Calculated properties

r²SCAN+rVV10 predicts that F/Ge(100), coverage 3.1 F nm⁻², adsorbed on the clean p(2×2) buckled-dimer reconstruction (in-plane supercell area: 1.28 nm2) (remark: this method missed its lab check on level shifts) has a shift of the vacuum level from the unmodified surface (against the potential deep in the slab) of 1.14 eV.

harmonic transition-state theory on RPBE//rev-vdW-DF2 predicts that *CH$_2$C(O)CHC(CH)O + *O → *CH$_2$C(O)CHC(C)O + *OH on Mo(111) has a log10 of the forward rate constant in s⁻¹ (200 °C, per site at unit coverages) of 2.4, a log10 of the forward rate constant in s⁻¹ (300 °C, per site at unit coverages) of 4.3, a log10 of the forward rate constant in s⁻¹ (400 °C, per site at unit coverages) of 5.6 and a log10 of the backward rate constant in s⁻¹ (300 °C, per site at unit coverages) of 2.7.

ωB97M-V//PBE0-D3(BJ) predicts that the gas-phase reaction Zr(NiPr2)(OMe)3 → Zr(OMe)3 + NiPr2 (remark: not checked against measurements) has a bond dissociation enthalpy at 298 K of 354.8 kJ/mol, a Gibbs energy of reaction at 298 K and 1 bar of 297 kJ/mol, a Gibbs energy of reaction at 500 K and 1 bar of 255 kJ/mol and a Gibbs energy of reaction at 700 K and 1 bar of 212 kJ/mol.

HSE06-D3(BJ)//r²SCAN+rVV10 gives the reaction O-[C5H13O2Si]* + HfCp(NMe2)3 → O-Hf(C5H5)(NMe2)2* + [C5H13O2Si]NMe2 (HfCp(NMe2)3 = (cyclopentadienyl)tris(dimethylamido)hafnium) at a full inhibitor layer of trimethoxy(propyl)silane (bound by Si(nPr)(OMe)3 + H* → SiC5H13O2* + CH4O; 2.8 per nm²), less one molecule per cell, on amorphous SiO2 with 4.1 OH per nm² (1.45 nm² cell) (remark: not checked against measurements; an unconfirmed saddle; one patch of a glass that a learned potential made; the slab has a lower form) a transition-state energy (relative to the separated reactants) of 1.78 eV and an activation barrier (from the adsorbed state) of 2.74 eV.

optB88-vdW//rev-vdW-DF2 gives breakdown of (CH₃)₂NNH₂* into N(CH₃)₂* and NH₂* on an Ir(111) surface carrying a preadsorbed F layer of 9.7 atoms per nm² (1.03 nm² cell) (remark: the same calculation in rev-vdW-DF2 missed its lab check on clean surfaces' barriers; the barrier may be too low, as DFT didn't follow the whole path) an activation barrier from the adsorbed reactant of 0.79 eV, a reverse activation barrier from the separately adsorbed products of 1.14 eV and an energy of the transition state less that on the clean surface, both relative to the gas of -1.45 eV.

HSE06 on r²SCAN geometries gives a Ga atom (neighbours O at 1.82, 1.88, 1.90, 1.91 and 2.34 Å; nearest metal Ga at 2.77 Å; 4.6 Å from the defect) at an O vacancy (charge +1; the missing O was bonded to 3 Ga; nearest metals Ga at 1.8 Å, Ga at 1.8 Å, Ga at 2.1 Å, Ga at 3.6 Å and Ga at 3.7 Å) in a-In-Ga-O (cation ratio In:Ga = 1:5) (remark: not checked against measurements; a learned potential made the glass; this method's Ga and In couplings were 30 to 70% too small in two measured radicals; the isotropic part lacks core polarization; this form is never the stable one in HSE06) an isotropic ⁶⁹Ga hyperfine coupling of 102 MHz, a principal ⁶⁹Ga hyperfine value (smallest in size) of 99.0 MHz, a principal ⁶⁹Ga hyperfine value (middle in size) of 100 MHz and a principal ⁶⁹Ga hyperfine value (largest in size) of 107 MHz.

RPBE-D3//r²SCAN+rVV10 gives SiCl4 adsorbed on amorphous Al2O3 with 7.2 OH per nm² (coverage 0.90 per nm², intact) (remark: not checked against measurements; one small patch, and a learned potential made the glass; the surface is metastable, as it has a lower form; a bond of the surface opens) an adsorption energy (negative if bound) of -0.49 eV.

LAK ΔSCF on r²SCAN geometries predicts that an O atom (neighbours Ga at 1.86 Å (which has 5 O), Ga at 2.01 Å (5 O), In at 2.11 Å (5 O); H at 2.21 Å; 2.21 Å from the defect) at an O vacancy holding one H (charge -1; as H on metal; the missing O was bonded to 1 In, 1 Ga and 1 Zn; nearest metals In at 1.5 Å, Ga at 1.6 Å, Ga at 2.6 Å, Ga at 3.5 Å and Ga at 3.6 Å) in amorphous-phase InGaZnO$_4$ (remark: not checked against measurements; a learned potential made the glass; the structure isn't a minimum in HSE06; metals trap two of the electrons, and in HSE06 such forms are almost never as stable as charge +1; without the cell's charged background, about 0.2 eV higher per unit of positive charge) has a core-level O 1s binding-energy shift (relative to its element's mean in the defect-free film) of -0.95 eV.

ωB97M-V/SMD//B3LYP-D4 predicts that the aqueous cleavage of the B-O bond of B(OH)2-OSi(OH)3 (a cluster model of borosilicate glass) by NH2OH (by its O) (3 additional explicit water molecules, 1 M etchant, associative mechanism) (remark: this method missed its lab check) has a Gibbs energy of the product complex relative to the separated reactants (25 °C) of 10.0 kJ/mol.

PBE0-D3(BJ)/SMD//B3LYP-D4 predicts that the reaction Si(OH)$_3$-OGa(OH)$_2$(H$_2$O) + HF + H$_3$O⁺ (aqueous Si–O cleavage, Ga silicate cluster model) (associative mechanism, not the lowest pathway located, 3 additional explicit waters, preformed etchant complex at 1 mol/L) (remark: this method missed its lab check; the metal has fewer neighbors than in many solids, so may react far more easily than its film; the metal may hold too few waters; forms with a further bridge, which can be much lower, were left out) has a Gibbs energy barrier at 25 °C (largest rise from the reactants or any minimum reached first) of 58.4 kJ/mol.

LC-ωPBE-D3(BJ)/SMD//B3LYP-D4 predicts that attack by H$_2$O$_2$, with retention of its O–O bond, that ruptures the Si–O bond of a Si(OH)$_3$-OSi(OH)$_3$ cluster representing SiO$_2$ in aqueous medium (associative alternative to the lowest reaction path identified, at 1 M etchant with 3 more explicit waters) (remark: this method missed its lab check) has a Gibbs energy barrier at 25 °C (largest rise from the reactants or any minimum reached first) of 85.7 kJ/mol.

ωB97M-V//ωB97X-D3(BJ) gives gaseous Cu(nacnac)(CO) (name: carbonyl(N,N'-dimethyl-2,4-pentanediiminato)copper) (remark: not checked against measurements; more diffuse functions might bind the anion more; the ion is at best metastable) an adiabatic electron affinity of -0.26 eV and an anion vertical detachment energy of 0.01 eV.